DFT results

NiVP (Pnma, #62) by DFT-PBE → average volume per atom 11.7 A^3/atom
WNiSrBaO6 (F-43m, #216) by r2SCAN+U → site magnetic moment (max.) 1.72 μ_B, net magnetization 0.00 T, FM stabilisation energy against the most favourable competing order -13 meV per magnetic atom
InPdLu (P-62m, #189), element: H by DFT (r2SCAN) → average H binding energy at interstitial sites 0.39 eV per atom, volume expansion upon H insertion 2.4 %, number of H atoms inserted per formula unit 0.67, E_hull of the H-filled phase (that phase excluded from the hull) 14 meV/atom, unsigned volume change on hydrogen uptake, per atom taken up 2.2 Å³
ScCrO2F2 (I41md) by DFT (r2SCAN) → maximum altermagnetic spin splitting 0.33 eV, average altermagnetic spin splitting 0.067 eV, E(lowest non-altermagnetic order) − E(lowest altermagnetic order) 12.5 meV per magnetic atom